r2SCAN gives a self-trapped electron polaron in Sr2TiO(PO4)2 (No. 9) a self-trapping energy EST of 0.80 eV, a depth of the level below the bottom of the conduction band of 1.77 eV, a lattice distortion energy of 0.97 eV and a hopping energy barrier E_hop of 0.17 eV.
r²SCAN+rVV10 gives a self-trapped electron polaron in gamma-InSe (remark: no self-trapped carrier was found) a self-trapping energy EST of 0.00 eV.
r2SCAN predicts that a self-trapped electron polaron in Bi2MgO5 (No. 61) (remark: no self-trapped carrier was found) has a self-trapping energy EST of 0.00 eV.
r2SCAN predicts that a self-trapped electron polaron in Bi7Nb3O18 (No. 1) has a self-trapping energy EST of 0.23 eV, a depth of the level below the bottom of the conduction band of 0.65 eV and a lattice distortion energy of 0.42 eV.
r2SCAN predicts that a self-trapped electron polaron in delta-SrSiO3 (remark: no self-trapped carrier was found) has a self-trapping energy EST of 0.00 eV.
r2SCAN gives a self-trapped hole in Ge(SeO3)2 (P21/c) a self-trapping energy EST of 0.59 eV, a level energy relative to the VBM (E − E_VBM) of 1.62 eV, a lattice distortion energy of 1.03 eV and a hopping energy barrier E_hop of 0.20 eV.
r²SCAN+rVV10 gives a self-trapped electron polaron in WMoSe2S2 (No. 187) (remark: no self-trapped carrier was found) a self-trapping energy EST of 0.00 eV.
r²SCAN+rVV10 gives a self-trapped electron in ZrOTe (P4/nmm) (remark: no self-trapped carrier was found) a self-trapping energy EST of 0.00 eV.
r2SCAN gives a self-trapped electron in BaZrO3 (I4/mcm) (remark: no self-trapped carrier was found) a self-trapping energy EST of 0.00 eV.
r2SCAN predicts that a self-trapped electron polaron in HoCuS2 (No. 62) (remark: no self-trapped carrier was found) has a self-trapping energy EST of 0.00 eV.
r2SCAN gives a self-localized hole in LaBiO4 (No. 15) a self-trapping energy EST of 0.57 eV, a level energy relative to the VBM (E − E_VBM) of 1.51 eV and a lattice distortion energy of 0.94 eV.
r2SCAN predicts that a self-trapped electron in LiScO2 (I41/amd) has a self-trapping energy EST of 0.19 eV, a depth of the level below the bottom of the conduction band of 1.10 eV and a lattice distortion energy of 0.91 eV.